Computed values

Task: estimate the ωB97M-V/SMD//B3LYP-D4 result for the aqueous cleavage of the Ge-H bond of Ge(GeH3)3-H (a cluster model of germanium) by acid hydrolysis with H3O⁺ (extra explicit H2O: 3, etchant: 1 mol/L, pathway: direct, no adduct) (remark: this method missed its lab check).
Answer: reactant-complex free energy at 25 °C, referenced to the free reactants 35.6 kJ mol⁻¹, Gibbs free energy of activation for Ge–O bond formation, Ge–H bond cleavage and 2 H transfers at 25 °C relative to the separated reactants 143.2 kJ mol⁻¹ and ΔG of the product complex vs. separated reactants (25 °C) 29.5 kJ mol⁻¹

Q: What does PBE0-D3(BJ)/SMD//B3LYP-D4 give for the breaking of the Si-N bond by HF2⁻(aq) in SiN_x modeled as the cluster SiF3-NHSiH3 (2 additional explicit water molecules, 1 M etchant, associative mechanism) (remark: this method missed its lab check)?
A: The reactant-complex free energy at 25 °C, referenced to the free reactants is 20.8 kJ mol⁻¹, the Gibbs free energy of the first transition state (Si-F bond formation and H transfer) relative to the separated reactants at 25 °C is 25.2 kJ mol⁻¹, the relative free energy ΔG of the adduct IM1 at 25 °C (separated reactants taken as zero) is -17.2 kJ mol⁻¹, the Gibbs free energy change from the separated reactants to the second intermediate, an adduct, at 25 °C is -1.0 kJ mol⁻¹, the Gibbs free energy of the third intermediate (adduct) relative to the separated reactants at 25 °C is -48.6 kJ mol⁻¹ and the ΔG‡ of TS4 (Si–N bond scission) measured from the separated reactants at 25 °C is -19.9 kJ mol⁻¹.

Q: What does LC-ωPBE-D3(BJ)/SMD//B3LYP-D4 give for the aqueous cleavage of the Si-H bond of Si(SiH3)2F-H (a cluster model of silicon) by NH2O⁻ (3 further explicit waters, etchant at 1 mol/L, associative path) (remark: this method missed its lab check)?
A: The reactant-complex free energy at 25 °C, referenced to the free reactants is 25.7 kJ mol⁻¹, the relative free energy ΔG of the adduct IM1 at 25 °C (separated reactants taken as zero) is -26.8 kJ mol⁻¹, the G(TS2) − ΣG(isolated reactants) for the Si–O bond-forming step at 25 °C is 21.2 kJ mol⁻¹, the Gibbs free energy change from the separated reactants to the second intermediate, an adduct, at 25 °C is 4.6 kJ mol⁻¹, the Gibbs free energy of TS3 relative to the free reactants at 25 °C (Si–H breaks and H transfer) is 39.0 kJ mol⁻¹ and the ΔG of the product complex vs. separated reactants (25 °C) is -105.2 kJ mol⁻¹.

Q: What does PBE0-D3(BJ)/SMD//B3LYP-D4 give for aqueous PAA/HF oxidation of the edge SiHF-Si bond on an H-terminated Si10 cage representing Si(100) (+3 explicit H2O, [preassociated etchant] = 1 M, stepwise oxidation) (remark: this method missed its lab check)?
A: The reactant-complex free energy at 25 °C, referenced to the free reactants is 21.6 kJ mol⁻¹, the G(adduct intermediate) − G(separated reactants) at 25 °C is 50.0 kJ mol⁻¹, the ΔG(TS2) vs. separated reactants (Si–O formation, Si–Si and O–O scission, H transfer, 25 °C) is 65.6 kJ mol⁻¹ and the ΔG of the product complex vs. separated reactants (25 °C) is -466.0 kJ mol⁻¹.

Task: estimate the LC-ωPBE-D3(BJ)/SMD//B3LYP-D4 result for the aqueous oxidation of the Ge-Ge bond of Ge(GeH3)3-GeH3 (a cluster model of germanium) by H2SO5 (3 further explicit waters, etchant at 1 mol/L, its parts already together, one-step oxidation) (remark: this method missed its lab check).
Answer: reactant-complex free energy at 25 °C, referenced to the free reactants 25.6 kJ mol⁻¹, transition-state Gibbs free energy relative to separated reactants, formation of 2 Ge-O bonds with Ge-Ge and O-O cleavage and 2 H transfers at 25 °C 163.5 kJ mol⁻¹ and ΔG of the product complex vs. separated reactants (25 °C) -349.2 kJ mol⁻¹

Q: What does ωB97M-V/C-PCM//B3LYP-D4 give for the Ti(OH)3-NH2 + HF reaction in water (Ti–N cleavage, cluster model of an oxidized Ti nitride surface) (pathway with the entering group first bound to the metal, at 1 M etchant with 3 more explicit waters) (remark: this method missed its lab check; includes the metal's uptake of water; the metal may hold too few waters)?
A: The reactant-complex free energy at 25 °C, referenced to the free reactants is -28.4 kJ mol⁻¹ and the free energy of the Ti–F bond-forming transition state TS1 relative to the isolated reactants at 25 °C is -1.1 kJ mol⁻¹.

Task: estimate the r²SCAN-D4/SMD//B3LYP-D4 result for aqueous-phase Hf–N bond scission by F⁻ in the model cluster Hf(OH)3-NH2 for the oxidised surface of hafnium nitride (pathway with the entering group first bound to the metal, at 1 M etchant with 3 more explicit waters) (remark: this method missed its lab check; includes the metal's uptake of water; the metal may hold too few waters).
Answer: reactant-complex free energy at 25 °C, referenced to the free reactants -101.7 kJ mol⁻¹, free energy of the Hf–F bond-forming transition state TS1 relative to the isolated reactants at 25 °C -73.3 kJ mol⁻¹, G_rel of the intermediate after coordination of a new non-water ligand to the metal and before bond cleavage (25 °C, reference: separated reactants) -134.9 kJ mol⁻¹, relative free energy of TS2 at 25 °C (Hf-N cleavage, separated reactants taken as zero) -94.1 kJ mol⁻¹ and ΔG of the product complex vs. separated reactants (25 °C) -123.0 kJ mol⁻¹

Q: What does PBE0-D3(BJ)/SMD//B3LYP-D4 give for the aqueous cleavage of the Si-C bond of Si(OH)2F-CH2SiH3 (a cluster model of SiC or SiCO) by OH⁻ with N(CH3)4⁺ (with 3 extra water molecules treated explicitly, 1 mol L⁻¹ preassembled etchant, via an associative pathway) (remark: this method missed its lab check)?
A: The reactant-complex free energy at 25 °C, referenced to the free reactants is -29.0 kJ mol⁻¹, the free energy of the Si–O bond-forming transition state TS1 relative to the isolated reactants at 25 °C is 31.8 kJ mol⁻¹, the G(adduct intermediate) − G(separated reactants) at 25 °C is 1.1 kJ mol⁻¹, the free energy of the second transition state (Si–C bond breaking and hydrogen transfer) relative to the isolated reactants at 25 °C is 89.4 kJ mol⁻¹ and the ΔG of the product complex vs. separated reactants (25 °C) is -92.7 kJ mol⁻¹.

Task: estimate the ωB97M-V/SMD//B3LYP-D4 result for the Sc-N bond cleavage of ScF2(H2O)-NHSc(OH)2(H2O) by aqueous H2O2 on a path conserving the O-O bond of H2O2, with ScF2(H2O)-NHSc(OH)2(H2O) a cluster model of ScN (pathway with the entering group first bound to the metal, at 1 M etchant with 3 more explicit waters) (remark: this method missed its lab check; includes the metal's uptake of water; the metal may hold too few waters; forms with a further bridge, which can be much lower, were left out).
Answer: reactant-complex free energy at 25 °C, referenced to the free reactants -78.4 kJ mol⁻¹, Gibbs free energy of the first transition state (Sc-O bond formation and H transfer) relative to the separated reactants at 25 °C -52.2 kJ mol⁻¹, G_rel of the intermediate after coordination of a new non-water ligand to the metal and before bond cleavage (25 °C, reference: separated reactants) -95.1 kJ mol⁻¹, ΔG‡ of the second TS (Sc–N scission with H transfer, 25 °C) measured from the separated reactants -45.8 kJ mol⁻¹ and ΔG of the product complex vs. separated reactants (25 °C) -155.6 kJ mol⁻¹

Task: estimate the LC-ωPBE-D3(BJ)/SMD//B3LYP-D4 result for H3O⁺-assisted hydrolysis of Al(NH2)2(NH3)–NHAl(NH2)2(NH3) (a cluster mimicking AlN) at the Al–N bond in water (3 additional explicit water molecules, 1 M etchant, hydrolysis) (remark: this method missed its lab check; includes the metal's uptake of water; the metal may hold too few waters; forms with a further bridge, which can be much lower, were left out).
Answer: reactant-complex free energy at 25 °C, referenced to the free reactants -371.4 kJ mol⁻¹, relative Gibbs free energy of the Al–N cleavage TS at 25 °C (separated reactants = 0) -314.0 kJ mol⁻¹ and ΔG of the product complex vs. separated reactants (25 °C) -367.9 kJ mol⁻¹

Q: What does ωB97M-V/C-PCM//B3LYP-D4 give for the oxidative reaction of H2O2 with the Si–H bond of Si(GeH3)(SiH3)2–H (a molecular model of SiGe) in aqueous medium (3 more waters included explicitly, 1 mol dm⁻³ etchant, oxidation proceeds stepwise) (remark: this method missed its lab check)?
A: The reactant-complex free energy at 25 °C, referenced to the free reactants is 41.2 kJ mol⁻¹, the G(adduct intermediate) − G(separated reactants) at 25 °C is 110.3 kJ mol⁻¹, the relative Gibbs energy of TS2 at 25 °C (forming H–O, breaking Si–H and O–O, separated reactants = 0) is 145.4 kJ mol⁻¹ and the ΔG of the product complex vs. separated reactants (25 °C) is -375.1 kJ mol⁻¹.

Task: estimate the ωB97M-V/C-PCM//B3LYP-D4 result for the NH3-promoted aqueous-phase hydrolysis of the In-O linkage in the In(OH)2(H2O)-OIn(OH)2(H2O) cluster representing In2O3 (3 additional explicit water molecules, 1 M etchant, hydrolysis) (remark: this method missed its lab check; includes the metal's uptake of water; the metal may hold too few waters; forms with a further bridge, which can be much lower, were left out).
Answer: reactant-complex free energy at 25 °C, referenced to the free reactants -79.5 kJ mol⁻¹ and ΔG of the product complex vs. separated reactants (25 °C) -34.8 kJ mol⁻¹

Task: estimate the r²SCAN-D4/SMD//B3LYP-D4 result for the aqueous cleavage of the Si-O bond of Si-OH at a bridgehead of the cage Si(OSiH2O)3SiH (a cluster model of SiO2) by acid hydrolysis with H3O⁺ (3 further explicit waters, etchant at 1 mol/L, associative path) (remark: this method missed its lab check; probably too high, as the hydronium must stay beside the bond).
Answer: reactant-complex free energy at 25 °C, referenced to the free reactants 31.7 kJ mol⁻¹, G(adduct intermediate) − G(separated reactants) at 25 °C 80.0 kJ mol⁻¹ and ΔG of the product complex vs. separated reactants (25 °C) 37.3 kJ mol⁻¹

Task: estimate the ωB97M-V/SMD//B3LYP-D4 result for the breaking of the Si-Ge bond in a cluster model of SiGe, SiH2(GeH3)-GeH3, on reaction with HF2⁻ in the aqueous phase (without additional explicit water molecules, etchant 1 mol L⁻¹, associative route) (remark: this method missed its lab check; with so few waters the separated reactants lie too high, so the etchant seems too reactive).
Answer: reactant-complex free energy at 25 °C, referenced to the free reactants 25.2 kJ mol⁻¹, free energy of the Si–F bond-forming transition state TS1 relative to the isolated reactants at 25 °C 61.9 kJ mol⁻¹, relative free energy ΔG of the adduct IM1 at 25 °C (separated reactants taken as zero) 55.9 kJ mol⁻¹, relative free energy of TS2 at 25 °C (Si-Ge cleavage, separated reactants taken as zero) 62.2 kJ mol⁻¹, ΔG of the second intermediate vs. separated reactants (bond broken, new group bound to the center, 25 °C) 51.2 kJ mol⁻¹ and ΔG(TS3, H transfer) vs. separated reactants at 25 °C 55.0 kJ mol⁻¹

Q: What does PBE0-D3(BJ)/SMD//B3LYP-D4 give for the aqueous cleavage of the In-N bond of In(OH)F(H2O)-NHIn(OH)2(H2O) (a cluster model of InN) by F⁻ (3 further explicit waters, etchant at 1 mol/L, a path on which the metal first binds the new group) (remark: this method missed its lab check; includes the metal's uptake of water; the metal may hold too few waters; forms with a further bridge, which can be much lower, were left out)?
A: The reactant-complex free energy at 25 °C, referenced to the free reactants is -12.5 kJ mol⁻¹, the Gibbs free energy change from the isolated reactants to the first transition state, where the indium–fluorine bond forms and the indium–oxygen bond breaks, at 25 °C is 21.3 kJ mol⁻¹ and the ΔG of the product complex vs. separated reactants (25 °C) is -24.8 kJ mol⁻¹.

Task: estimate the ωB97M-V/SMD//B3LYP-D4 result for HCl-induced splitting of ScF2(H2O)-NHSc(OH)2(H2O) (ScN model cluster) at its Sc–N bond under aqueous conditions (3 additional explicit water molecules, 1 M preassociated etchant, incoming ligand binds to the metal first) (remark: this method missed its lab check; includes the metal's uptake of water; the metal may hold too few waters; forms with a further bridge, which can be much lower, were left out).
Answer: reactant-complex free energy at 25 °C, referenced to the free reactants -133.1 kJ mol⁻¹, free energy of the Sc–Cl bond-forming transition state TS1 relative to the isolated reactants at 25 °C -113.9 kJ mol⁻¹, G_rel of the intermediate after coordination of a new non-water ligand to the metal and before bond cleavage (25 °C, reference: separated reactants) -144.4 kJ mol⁻¹, ΔG‡ of the second TS (Sc–N scission with H transfer, 25 °C) measured from the separated reactants -84.9 kJ mol⁻¹ and ΔG of the product complex vs. separated reactants (25 °C) -193.3 kJ mol⁻¹